Computed values

Formula & Space group & Case & Functional & Remark & Result \\
\hline
N6Ta5 & P63/mcm & scandium at an interstitial site & PBEsol on r2SCAN geometries & not checked against measurements & heat of solution of Sc from bulk scandium -1.62 eV \\
AlN(10-10), with one OH on each top Al and one H on each top N & - & Si atom (in Cl5Si2; bonded to 3 Cl and Si) of the adsorbed product of the step O-H* + Si2Cl6 → O-Si(SiCl3)Cl2* + HCl (SiCl3 = trichlorosilyl), coverage 1.08 per nm² & r2SCAN on r2SCAN+rVV10 geometries & the surface is metastable, as it has a lower form; the product may have lower forms & Bader effective charge of silicon in the ground state 2.07 e; final-state Bader charge of Si, including the core-hole charge 1.36 e; adsorbate Bader electron gain in the core-hole state (overstates charge transfer) 0.13 \\
sinoite (N2OSi2) & - & complex of aluminum substituting for silicon and fluorine substituting for oxygen, charge -1, spin 1/2, about C1 symmetry, nucleus: Si with 3 N at 1.75 to 1.78 Å and 1 F at 1.93 Å, with the most spin & hybrid DFT (HSE06) & this charge is never the stable one & local spin population from Voronoi analysis 0.439 electrons; s-projected spin magnetization within the atom's PAW sphere 0.073 electrons; p-orbital spin population in the atom's PAW sphere 0.113 electrons; integrated d spin density inside the atomic PAW sphere 0.018 electrons \\
hexagonal GeO2 & - & complex of aluminum substituting for germanium and phosphorus substituting for germanium, charge +1, spin 1/2, about C1 symmetry, nucleus: Ge with 4 O at 1.72 to 1.83 Å, 1.83 Å from the atom with the most spin & PBEsol on HSE06 geometries & HSE06, which gave the structure, may spread the hole too far; the isotropic part lacks core polarization & a_iso(⁷³Ge) 10.7 MHz; anisotropic ⁷³Ge hyperfine coupling constant b (A∥ = a + 2b) 0.25 MHz \\
O vacancy with added N near the amorphous Al2O3/amorphous InGaZn4O7 interface & - & within non-crystalline Al2O3, 1.9 Å from interface no. 1 & TASK & one site in one model; a metastable level in HSE06; the defect moves or rebonds away from this site; includes a wider rearrangement of the stack; its depth differs with its charge; the same calculation in HSE06 missed its lab check & (+3/+2) charge transition level above the VBM of amorphous InGaZn4O7 1.02 eV \\
Ge on Si's site near the interface of SiO2 on Si0.75Ge0.25(001) strained to Si & - & within a-SiO2, 2.2 Å beyond interface 1, first shell of 4 O & hybrid DFT (HSE06) & one site in one model; shallow levels aren't counted & q (E_VBM ≤ EF ≤ E_CBM, Si0.75Ge0.25) 0.00 e \\
Pt at the coincidence interface of Ru(0001) with Ti-terminated TiN(111) & - & one solute atom per 1.01 nm², matched at 16:13 surface cells, rotated by 13.9°, TiN strained by 0.3% and 0.3% & DFT (r2SCAN) & not checked against measurements; an idealized interface, with no sites tried inside the TiN; the conductor would break within itself first & solute segregation energy to the free Ru fracture surface relative to a substitutional site in bulk Ru (negative if bound) -0.68 eV \\
Mg on Al's site near the interface of amorphous Al2O3 on amorphous InGa3Zn2O8 & - & 0.0 Å into the amorphous InGa3Zn2O8 from interface 1, at a site bonded to 5 O & TASK & one site in one model; involves a charge at which the stack's own anions bond to each other; the same calculation in HSE06 missed its lab check & Hubbard U of the defect level, U_eff, with q = 0 as the middle charge state 0.18 eV \\
dissociation of adsorbed COH into adsorbed CO and H on Ir(100) & - & - & harmonic transition-state theory on optB88-vdW//rev-vdW-DF2 & the same calculation in rev-vdW-DF2 missed its lab check on barriers & log10 of the forward rate constant in s⁻¹ at 200 °C 5.3; log10 of the forward rate constant in s⁻¹ at 300 °C 6.5; log10 of the forward rate constant in s⁻¹ at 400 °C 7.4; log₁₀(k_−1/s⁻¹), reverse step, per site with θ = 1 for each reacting adsorbate, T = 300 °C -3.0 \\
hydroxylated anatase TiO2(001), with 4.7 terminal OH per nm² & - & F atom (bonded to Ti of the surface) of intact adsorbed ClF3, coverage 0.78 per nm² & r2SCAN ΔSCF on r2SCAN+rVV10 geometries & its lab check passed, but had no case like this; the real surface's full reconstruction is left out; partly dissociated, with a bond stretched by over 18% & BE(F 1s) relative to E_vac of the surface prior to adsorption (single-line experimental calibration) 689.79 eV \\
N vacancy with added F near the Al2SiO5/GaN(0001) interface & - & 0.8 Å from the Al2SiO5/N-face GaN(000-1) interface (interface 2), on the GaN side & HISS & one site in one model; includes a wider rearrangement of the stack; its depth differs with its charge; the same calculation in HSE06 missed its lab check & +2/0 trap level above the GaN valence band edge 2.89 eV \\
Ga-Zn-O in the amorphous phase (Ga:Zn at. ratio 1:2) & - & O atom (bonded to 1 Ga and 3 Zn; 3.20 Å from the defect) at an O vacancy holding one H (charge +1; as H on metal; the missing O was bonded to 3 Ga; nearest metals Ga at 1.8 Å, Ga at 1.9 Å, Ga at 2.5 Å, Zn at 3.4 Å and Zn at 3.6 Å) & HSE06 on r2SCAN geometries & such values missed their lab check; a learned potential made the glass; includes a lasting rearrangement of the glass & ¹⁷O C_Q -2.51 MHz \\
tetragonal O3SrTi & - & aluminum substituting for titanium, M_tot = 2 μ_B at q = +1, M_tot = 1 μ_B at q = 0 & HISS & one charge is never the lowest (negative U); depends on the cell's size; may include a distortion of the host itself; from an extrapolated curve; such barriers missed their lab check, and real ones can be far lower & classical barrier for electron capture at charge state +1 (configuration-coordinate diagram) 0.74 eV; Marcus-theory energy barrier to electron capture, initial charge +1 0.65 eV; classical hole capture barrier at charge 0 from the configuration coordinate diagram 0.07 eV; Marcus activation energy for hole capture by the defect in charge state 0 0.07 eV \\
gaseous GaMe3(py) & - & name: trimethyl(pyridine)gallium & ωB97M-V//ωB97X-D3(BJ) & - & C 2p weight in the hole orbital created by vertical ionization 76 %; Ga 4p weight in the hole orbital created by vertical ionization 10 %; H 1s weight in the hole orbital created by vertical ionization 6 %; C 2s weight in the hole orbital created by vertical ionization 5 %; r_rms (ionized orbital, vertical ionization) 2.0 Å \\
adsorbed MoO2I2 on the Mo–Si-terminated t-MoSi2(110) surface (t = tetragonal) & - & - & rev-vdW-DF2 & - & longest Mo–O bond in the adsorbed species 1.91 Å \\
reaction of Rh(hfac)(CO)2 with AlCl3 in the gas phase to give RhCl(CO)2 and Al(hfac)Cl2 & - & hfac: hexafluoroacetylacetonate & ωB97X-D3(BJ) & - & ΔSTS (298 K, 1 bar, singlet, step 1 of 2, vs. separated reactants) -187.5 J/(mol K); ΔZPE‡ relative to separated reactants (singlet path, step 1 of 2) 2.1 kJ mol⁻¹ \\